DFT results

non-crystalline Al2O3 carrying 7.2 OH per nm² of surface, C atom (bonded to 3 H and Al; one of 3 alike) of intact adsorbed AlMe3, surface concentration Γ = 0.90 nm⁻² / r2SCAN on r2SCAN+rVV10 geometries (remark: one small patch, and a learned potential made the glass; the surface is metastable, as it has a lower form; at best metastable, as a reacted form is lower; a bond of the surface opens) / ground-state partial charge on C from Bader analysis -0.66 e / atoms-in-molecules (AIM) charge on C with the core vacancy present and its charge counted -1.34 e / number of electrons gained by the adsorbate on core-hole formation from Bader analysis, which overestimates the charge transfer 0.09 / initial-state C 1s CLS range over like atoms (max − min) 0.46 eV
bare, unpassivated (10-10) AlN, C atom (bonded to 3 H and N; one of 2 alike) of intact adsorbed HNMe2, surface concentration Γ = 1.08 nm⁻² / r2SCAN on r2SCAN+rVV10 geometries / ground-state partial charge on C from Bader analysis 0.27 e / atoms-in-molecules (AIM) charge on C with the core vacancy present and its charge counted -0.80 e / number of electrons gained by the adsorbate on core-hole formation from Bader analysis, which overestimates the charge transfer 0.15
bare RuAl(110), C atom (in C4H12N2Si; bonded to 3 H and N; one of 4 alike) of reacted SiH2(NMe2)2 (split into C4H12N2Si (on Al and Ru) and 2 × H (on Ru)), coverage 1.00 per nm² / r2SCAN on r2SCAN+rVV10 geometries (remark: other products may be lower; the hole is probably overscreened in this small cell; a charge-transfer final state, so the main line may lie higher) / atoms-in-molecules (AIM) charge on C with the core vacancy present and its charge counted -0.77 e / number of electrons gained by the adsorbate on core-hole formation from Bader analysis, which overestimates the charge transfer 0.57
bare, unpassivated (100) MgO, C atom (bonded to 3 H and C) of intact adsorbed acetic acid, surface concentration Γ = 0.71 nm⁻² / r2SCAN on r2SCAN+rVV10 geometries (remark: at best metastable, as a reacted form is lower) / ground-state partial charge on C from Bader analysis -0.07 e / atoms-in-molecules (AIM) charge on C with the core vacancy present and its charge counted -1.13 e / number of electrons gained by the adsorbate on core-hole formation from Bader analysis, which overestimates the charge transfer 0.12
Si(100)-(2×1), with one H on each dimer atom, C atom (in C10H10Ni; bonded to H, 2 C and Ni; one of 8 alike) of reacted NiCp2 (inserted into a surface Si-Si bond), coverage 0.85 per nm² / r2SCAN on r2SCAN+rVV10 geometries (remark: other products may be lower) / ground-state partial charge on C from Bader analysis -0.22 e / atoms-in-molecules (AIM) charge on C with the core vacancy present and its charge counted -1.24 e / number of electrons gained by the adsorbate on core-hole formation from Bader analysis, which overestimates the charge transfer 0.22 / initial-state C 1s CLS range over like atoms (max − min) 0.45 eV
uncovered (0001) face of ruthenium, C atom (bonded to 2 H and 2 C) of intact adsorbed Si(nPr)Cl3, surface concentration Γ = 0.99 nm⁻² / r2SCAN on r2SCAN+rVV10 geometries (remark: at best metastable, as a reacted form is lower) / ground-state partial charge on C from Bader analysis 0.05 e / atoms-in-molecules (AIM) charge on C with the core vacancy present and its charge counted -1.06 e / number of electrons gained by the adsorbate on core-hole formation from Bader analysis, which overestimates the charge transfer 0.39
silanol-terminated SiO2 (α-cristobalite, (101) face) with 4.9 single ≡Si–OH sites per nm², C atom (in a molecule with no bond to the surface; bonded to 3 C) of intact adsorbed benzaldehyde, surface concentration Γ = 0.61 nm⁻² / r2SCAN on r2SCAN+rVV10 geometries / ground-state partial charge on C from Bader analysis -0.04 e / atoms-in-molecules (AIM) charge on C with the core vacancy present and its charge counted -1.25 e / number of electrons gained by the adsorbate on core-hole formation from Bader analysis, which overestimates the charge transfer 0.08
gaseous (bis(trimethylsilyl)amido)diethylindium (InEt2(hmds)), C atom (bonded to 3 H and C; one of 2 alike), molecule in vacuo / r2SCAN on r2SCAN+rVV10 geometries / ground-state partial charge on C from Bader analysis 0.04 e / atoms-in-molecules (AIM) charge on C with the core vacancy present and its charge counted -1.10 e
gaseous isopropanol (iPrOH), C atom (bonded to 3 H and C; one of 2 alike), isolated molecule / r2SCAN on r2SCAN+rVV10 geometries / ground-state partial charge on C from Bader analysis 0.06 e / atoms-in-molecules (AIM) charge on C with the core vacancy present and its charge counted -1.10 e / initial-state C 1s CLS range over like atoms (max − min) 0.18 eV
bare InP(110), C atom (bonded to 3 H and C) of intact adsorbed acetic acid, coverage 0.68 per nm² / r2SCAN on r2SCAN+rVV10 geometries / ground-state partial charge on C from Bader analysis 0.00 e / atoms-in-molecules (AIM) charge on C with the core vacancy present and its charge counted -1.14 e / number of electrons gained by the adsorbate on core-hole formation from Bader analysis, which overestimates the charge transfer 0.16
bare TiN(100), C atom (bonded to 3 F and C) of intact adsorbed CF3COOH, coverage 0.86 per nm² / r2SCAN on r2SCAN+rVV10 geometries (remark: at best metastable, as a reacted form is lower) / ground-state partial charge on C from Bader analysis 1.75 e / atoms-in-molecules (AIM) charge on C with the core vacancy present and its charge counted 0.78 e / number of electrons gained by the adsorbate on core-hole formation from Bader analysis, which overestimates the charge transfer 0.73
bare Co(0001), C atom (in C8H10O2Ru; bonded to O and Ru, and to 3 Co of the surface; one of 2 alike) of the adsorbed product of the step Ru(dmbd)(CO)3 → Ru(dmbd)(CO)2* + CO* (dmbd = 2,3-dimethylbutadiene), coverage 1.19 per nm² / r2SCAN on r2SCAN+rVV10 geometries (remark: the product may have lower forms) / ground-state partial charge on C from Bader analysis 0.47 e / atoms-in-molecules (AIM) charge on C with the core vacancy present and its charge counted -0.23 e / number of electrons gained by the adsorbate on core-hole formation from Bader analysis, which overestimates the charge transfer 1.07
uncovered (111) face of copper, C atom (in C2H6N; bonded to 3 H and N; one of 2 alike) of the adsorbed product of the step SiMe3(NMe2) → SiMe3* + NMe2*, surface concentration Γ = 1.14 nm⁻² / r2SCAN on r2SCAN+rVV10 geometries (remark: the product may have lower forms) / ground-state partial charge on C from Bader analysis 0.33 e / atoms-in-molecules (AIM) charge on C with the core vacancy present and its charge counted -0.76 e / number of electrons gained by the adsorbate on core-hole formation from Bader analysis, which overestimates the charge transfer 0.55
(100) surface of Si0.5Ge0.5 with each dimer capped by OH at silicon and H at germanium, the groups alternating sides along the row, C atom (in C6H18HfN3; bonded to 3 H and N; one of 6 alike) of the adsorbed product of the step O-H* + Hf(NMe2)4 → O-Hf(NMe2)3* + HNMe2, surface concentration Γ = 0.82 nm⁻² / r2SCAN on r2SCAN+rVV10 geometries (remark: one random arrangement of the alloy; the product may have lower forms) / ground-state partial charge on C from Bader analysis 0.41 e / atoms-in-molecules (AIM) charge on C with the core vacancy present and its charge counted -0.75 e / number of electrons gained by the adsorbate on core-hole formation from Bader analysis, which overestimates the charge transfer 0.09 / initial-state C 1s CLS range over like atoms (max − min) 0.20 eV
uncovered (111) face of iridium, C atom (in CH3; bonded to 3 H, and to 2 Ir of the surface) of reacted BMe3 (split into C2H6B (on Ir) and CH3 (on Ir)), surface concentration Γ = 0.98 nm⁻² / r2SCAN on r2SCAN+rVV10 geometries (remark: other products may be lower) / ground-state partial charge on C from Bader analysis -0.25 e / atoms-in-molecules (AIM) charge on C with the core vacancy present and its charge counted -1.06 e / number of electrons gained by the adsorbate on core-hole formation from Bader analysis, which overestimates the charge transfer 0.79
bare C54-TiSi2(001), C atom (bonded to H, 2 C and Mg, and to Ti of the surface) of intact adsorbed MgCp2, coverage 0.64 per nm² / r2SCAN on r2SCAN+rVV10 geometries (remark: the thin slab distorts; the surface is metastable, as it has a lower form; partly dissociated, with a bond stretched by over 18%) / ground-state partial charge on C from Bader analysis -0.34 e / atoms-in-molecules (AIM) charge on C with the core vacancy present and its charge counted -1.35 e / number of electrons gained by the adsorbate on core-hole formation from Bader analysis, which overestimates the charge transfer 0.45
gaseous toluene, C atom (bonded to H and 2 C; the 2nd highest in binding energy of 3 such), molecule in vacuo / r2SCAN on r2SCAN+rVV10 geometries / ground-state partial charge on C from Bader analysis -0.02 e / atoms-in-molecules (AIM) charge on C with the core vacancy present and its charge counted -1.25 e
bare (-111) surface of monoclinic ZrO2, C atom (bonded to 3 H and C) of intact adsorbed EtSH, surface concentration Γ = 0.75 nm⁻² / r2SCAN on r2SCAN+rVV10 geometries / ground-state partial charge on C from Bader analysis 0.05 e / atoms-in-molecules (AIM) charge on C with the core vacancy present and its charge counted -1.10 e / number of electrons gained by the adsorbate on core-hole formation from Bader analysis, which overestimates the charge transfer 0.12
uncovered (110) face of molybdenum, C atom (bonded to 2 H, O and C) of intact adsorbed EtOH, surface concentration Γ = 0.89 nm⁻² / r2SCAN on r2SCAN+rVV10 geometries / ground-state partial charge on C from Bader analysis 0.38 e / atoms-in-molecules (AIM) charge on C with the core vacancy present and its charge counted -0.68 e / number of electrons gained by the adsorbate on core-hole formation from Bader analysis, which overestimates the charge transfer 0.55
bare (-111) surface of monoclinic HfO2, C atom (bonded to H, O and 2 C) of intact adsorbed iPrOH, surface concentration Γ = 0.76 nm⁻² / r2SCAN on r2SCAN+rVV10 geometries / ground-state partial charge on C from Bader analysis 0.49 e / atoms-in-molecules (AIM) charge on C with the core vacancy present and its charge counted -0.58 e / number of electrons gained by the adsorbate on core-hole formation from Bader analysis, which overestimates the charge transfer 0.14
uncovered (110) face of tungsten, C atom (in C8H10O2Ru; bonded to 3 C and Ru; one of 2 alike) of the adsorbed product of the step Ru(dmbd)(CO)3 → Ru(dmbd)(CO)2* + CO* (dmbd = 2,3-dimethylbutadiene), surface concentration Γ = 0.88 nm⁻² / r2SCAN on r2SCAN+rVV10 geometries (remark: the product may have lower forms; a charge-transfer final state, so the main line may lie higher) / atoms-in-molecules (AIM) charge on C with the core vacancy present and its charge counted -1.21 e / number of electrons gained by the adsorbate on core-hole formation from Bader analysis, which overestimates the charge transfer 0.85
bare Rh(111), C atom (bonded to 3 H and C; one of 2 alike) of intact adsorbed iPrOH, coverage 1.01 per nm² / r2SCAN on r2SCAN+rVV10 geometries / ground-state partial charge on C from Bader analysis 0.00 e / atoms-in-molecules (AIM) charge on C with the core vacancy present and its charge counted -1.11 e / number of electrons gained by the adsorbate on core-hole formation from Bader analysis, which overestimates the charge transfer 0.32 / initial-state C 1s CLS range over like atoms (max − min) 0.22 eV
gallium antimonide (F-43m), carbon on a gallium site at an antiphase domain boundary lying on (110), in the q = +1 charge state / r2SCAN (VASP) / Bader charge of C at the site nearest the fault plane -1.1 e / minimum C–Ga separation for the site nearest the fault plane 2.112 angstrom / off-center displacement of C at the site closest to the fault plane 0.07 angstrom / carbon Bader net charge away from the fault (bulk-like site) -1.1 e / d_min(C–Sb) far from the fault 2.312 angstrom / off-center displacement of C far from the fault 0.03 angstrom
hydroxylated (001) surface of anatase TiO2 with 4.7 terminal OH groups per nm², C atom (in C6H19N2Si, which has no bond to the surface; bonded to 3 H and N; C-N 1.46 Å) of reacted SiMe2(NMe2)2 (turned into C6H19N2Si (with H from the slab, with no bond to the surface)), surface concentration Γ = 0.78 nm⁻² / r2SCAN on r2SCAN+rVV10 geometries (remark: the real surface's full reconstruction is left out; other products may be lower) / ground-state partial charge on C from Bader analysis 0.36 e / atoms-in-molecules (AIM) charge on C with the core vacancy present and its charge counted -0.76 e / number of electrons gained by the adsorbate on core-hole formation from Bader analysis, which overestimates the charge transfer 0.06